First-principles data

We ran DFT (r2SCAN) on a (0 1 3)-oriented surface of Fe-Zn compound Fe2Zn in Immm, #71 and found that its work function is 4.8 eV.

We ran DFT (r2SCAN) on ordered Mg0.75Cd0.25Se0.125S0.875 in I4/mmm, #139 and found that its ΔEf is -1.4 eV per atom.